- CuLi2InF6 in R3: HSE computed bandgap 2.1 eV
- MnRh2Si in Fm-3m: GGA-PBEsol c12 232.5 GPa, c44 97.18 GPa, largest local magnetic moment (spin contribution) 3.597 μ_B, Poisson's ratio (Voigt–Reuss–Hill average) 0.421, longitudinal acoustic velocity (polycrystalline average) 5.591 km/s, transverse wave speed cT in a polycrystalline solid 2.059 km/s